First-principles data

* amorphous SiO2 with 4.1 OH per nm², reaction O-[C3H9Si]* + Ir(MeCp)(chd) → O-Ir(chd)* + [C3H9Si]MeCp (Ir(MeCp)(chd) = (1,3-cyclohexadiene)(methylcyclopentadienyl)iridium) at a full inhibitor layer of (dimethylamino)trimethylsilane (bound by SiMe3(NMe2) + H* → SiC3H9* + C2H7N; 2.8 per nm²), 1.45 nm² cell: ωB97M-V//r2SCAN+rVV10 (remark: not checked against measurements; from a constrained structure, not a true saddle; one patch of a glass that a learned potential made; the slab has a lower form) ETS − E(separated reactants) 3.74 eV, activation barrier relative to the adsorbed state 4.50 eV
* a-HfO2 with an OH site density of 6.7 sites/nm², reaction O-H* + HfCp(NMe2)3 → O-Hf(C5H5)(NMe2)2* + HNMe2 (HfCp(NMe2)3 = (cyclopentadienyl)tris(dimethylamido)hafnium) at a full inhibitor layer of benzotriazole (bound by benzotriazole + OH* → C6H4N3* + H2O; 4.2 per nm²), in-plane cell area 1.19 nm²: rev-vdW-DF2//r2SCAN+rVV10 (remark: not checked against measurements; a surface atom is drawn up, over an unknown barrier; from a constrained structure, not a true saddle; one patch of a glass that a learned potential made) ETS − E(separated reactants) 3.63 eV, activation barrier relative to the adsorbed state 4.46 eV, inhibitor-induced shift in transition-state energy (inhibited minus uninhibited surface, each at its best site) 5.03 eV
* pristine Cu(111), reaction Ru(tmm)(CO)3 → Ru(CO)3* + tmm* (Ru(tmm)(CO)3 = tricarbonyl(trimethylenemethane)ruthenium), in-plane cell area 0.88 nm²: RPBE//r2SCAN+rVV10 (remark: r2SCAN+rVV10 missed its lab check on barriers; crowded by its periodic images; the saddle covers only part of the step; the saddle may be that of another motion) ETS − E(separated reactants) 1.90 eV, greatest barrier out of a local minimum on the reaction path 0.48 eV
* amorphous-like RuO2 layer on Ru(0001) with 3.8 surface OH per nm² (modelling Ru's native oxide), reaction [C4H9S]* + Ru(EtCp)2 → EtCp* + [C4H9S]Ru(EtCp) (Ru(EtCp)2 = bis(ethylcyclopentadienyl)ruthenium) at a full inhibitor layer of butanethiol (bound by BuSH + OH* → C4H9S* + H2O; 3.8 per nm²), less one molecule per cell,, in-plane cell area 1.57 nm²: rev-vdW-DF2//r2SCAN+rVV10 (remark: not checked against measurements; from a constrained structure, not a true saddle; its electronic state is in doubt; one patch of a glass that a learned potential made; the reference layer relaxed to a lower form) ETS − E(separated reactants) 2.11 eV, activation barrier relative to the adsorbed state 2.93 eV
* TiN(111) with a full monolayer of O at the next-layer N lattice sites and 1/3 ML H bonded to O, reaction O-H* + Hf(NMe2)4 → O-Hf(NMe2)3* + HNMe2 (Hf(NMe2)4 = tetrakis(dimethylamido)hafnium) at a full inhibitor layer of 3-hexyne (bound by hexyne + H* → C6H11*; 3.1 per nm²), less one molecule per cell,, in-plane cell area 1.62 nm²: rev-vdW-DF2//r2SCAN+rVV10 (remark: not checked against measurements; from a constrained structure, not a true saddle) ETS − E(separated reactants) 1.24 eV, activation barrier relative to the adsorbed state 1.78 eV
* pristine W(110), reaction [C4H9S]* + AlMe2(OiPr) → Me* + [C4H9S]AlMe(OiPr) (AlMe2(OiPr) = isopropoxodimethylaluminium) at a full inhibitor layer of butanethiol (bound by BuSH → C4H9S* + ½ H2; 6.1 per nm²), less one molecule per cell,, in-plane cell area 1.48 nm²: rev-vdW-DF2//r2SCAN+rVV10 (remark: not checked against measurements; from a constrained structure, not a true saddle; the reference layer relaxed to a lower form) ETS − E(separated reactants) 0.55 eV, activation barrier relative to the adsorbed state 1.05 eV
* amorphous MoO3, OH coverage 4.1 nm⁻² (native MoOx model), reaction MoCl5 → MoCl4* + Cl* at a full inhibitor layer of bis(dimethylamino)dimethylsilane (bound by SiMe2(NMe2)2 + H* → SiC4H12N* + C2H7N; 2.0 per nm²), in-plane cell area 1.46 nm²: rev-vdW-DF2//r2SCAN+rVV10 (remark: not checked against measurements; an unconfirmed saddle; one patch of a glass that a learned potential made) ETS − E(separated reactants) -0.63 eV, inhibitor-induced shift in transition-state energy (inhibited minus uninhibited surface, each at its best site) 0.12 eV
* bare cubic TaN(100), distorted, reaction [C4H12NSi]* + Ta(NMe2)5 → NMe2* + [C4H12NSi]Ta(NMe2)4* (Ta(NMe2)5 = pentakis(dimethylamido)tantalum) at a full inhibitor layer of bis(dimethylamino)dimethylsilane (bound by SiMe2(NMe2)2 → SiC4H12N* + C2H6N*; 1.3 per nm²), 1.54 nm² cell: optB88-vdW//r2SCAN+rVV10 (remark: not checked against measurements; from a constrained structure, not a true saddle; its electronic state is in doubt; the ideal slab's distortion is peculiar to this cell) ETS − E(separated reactants) 4.82 eV, activation barrier relative to the adsorbed state 5.92 eV
* wurtzite CoO(0001) with 5.7 bridging OH per nm² (a model of native cobalt oxide), reaction O-[C3H9Si]* + Hf(NMe2)4 → O-Hf(NMe2)3* + [C3H9Si]NMe2 (Hf(NMe2)4 = tetrakis(dimethylamido)hafnium) at a full inhibitor layer of (dimethylamino)trimethylsilane (bound by SiMe3(NMe2) + H* → SiC3H9* + C2H7N; 2.8 per nm²), less one molecule per cell,, in-plane cell area 1.40 nm²: HSE06-D3(BJ)//r2SCAN+rVV10 (remark: not checked against measurements) ETS − E(separated reactants) 0.29 eV, activation barrier relative to the adsorbed state 1.08 eV, ΔE, separated reactants → adsorbed products -0.08 eV, ΔEr for non-interacting reactants going to non-interacting products -0.55 eV
* pristine Ru(0001), reaction [C4H10O3Si]H* + HfCp(NMe2)3 → [C4H10O3Si]Hf(C5H5)(NMe2)2* + HNMe2 (HfCp(NMe2)3 = (cyclopentadienyl)tris(dimethylamido)hafnium) at a full inhibitor layer of butyltrihydroxysilane (bound by Si(nBu)(OH)3 → SiC4H11O3* + ½ H2; 5.1 per nm²), less one molecule per cell,, in-plane cell area 1.57 nm²: optB88-vdW//r2SCAN+rVV10 (remark: not checked against measurements; an unconfirmed saddle; the reference layer relaxed to a lower form) ETS − E(separated reactants) 0.38 eV, activation barrier relative to the adsorbed state 1.32 eV
* amorphous Al2O3 with 7.2 F per nm², reaction F* + MoCl5 → Cl* + MoFCl4 at a full inhibitor layer of aniline (bound by aniline → aniline*; 0.9 per nm²), 1.11 nm² cell: HSE06-D3(BJ)//r2SCAN+rVV10 (remark: not checked against measurements; from a constrained structure, not a true saddle; one patch of a glass that a learned potential made; the products lie above the transition state; the slab has a lower form) ETS − E(separated reactants) -0.46 eV, inhibitor-induced shift in transition-state energy (inhibited minus uninhibited surface, each at its best site) 0.17 eV
* pristine Rh(111), reaction Ru(EtCp)2 → C14H17Ru* + H* (by C-H scission; Ru(EtCp)2 = bis(ethylcyclopentadienyl)ruthenium) at a full inhibitor layer of aniline (bound by aniline → C6H6N* + ½ H2; 3.0 per nm²), in-plane cell area 0.99 nm²: optB88-vdW//r2SCAN+rVV10 (remark: not checked against measurements; its electronic state is in doubt; r2SCAN+rVV10's magnetism here may be an artefact) ETS − E(separated reactants) 0.46 eV, inhibitor-induced shift in transition-state energy (inhibited minus uninhibited surface, each at its best site) 1.84 eV, ΔE, separated reactants → adsorbed products 0.26 eV
* pristine Mo(110), reaction MoCl5 → MoCl4* + Cl* at a full inhibitor layer of FC6H4NH2 (bound by FC6H4NH2 → C6H5NF* + ½ H2; 2.6 per nm²), less one molecule per cell,, in-plane cell area 1.54 nm²: r2SCAN+rVV10 (remark: not checked against measurements) ETS − E(separated reactants) -5.19 eV, ΔE, separated reactants → adsorbed products -5.31 eV
* amorphous Si3N4 with 4.3 NH2 and 4.3 NH per nm², reaction N-[C6H12BO2]* + Hf(NMe2)4 → N-Hf(NMe2)3* + [C6H12BO2]NMe2 (Hf(NMe2)4 = tetrakis(dimethylamido)hafnium) at a full inhibitor layer of pinacolborane (bound by HBpin + H* → BC6H12O2* + H2; 1.7 per nm²), 1.16 nm² cell: r2SCAN+rVV10 (remark: not checked against measurements; its edge-sharing tetrahedra may be unusually reactive; one patch of a glass that a learned potential made; the slab has a lower form) ETS − E(separated reactants) 1.15 eV, activation barrier relative to the adsorbed state 2.00 eV, ΔE, separated reactants → adsorbed products 0.43 eV, ΔEr for non-interacting reactants going to non-interacting products -0.38 eV
* amorphous Ta2O5 with 4.7 OH per nm², carrying the product of O-H* + Mo(PhEt)2 → O-Mo(PhEt)(PhEt·H)*, reaction Mo(PhEt)(PhEt·H)* + H2 → MoH(PhEt)* + PhEt·H2, 1.27 nm² cell: HSE06-D3(BJ)//r2SCAN+rVV10 (remark: not checked against measurements; a lower path may exist; a structure isn't fully relaxed; its electronic state is in doubt; one patch of a glass that a learned potential made; the precursor's own reaction is doubtful; the reference surface isn't in its lowest form; the saddle may be that of another motion; the slab has a lower form; the surface rearranged as it relaxed) ETS − E(separated reactants) 0.96 eV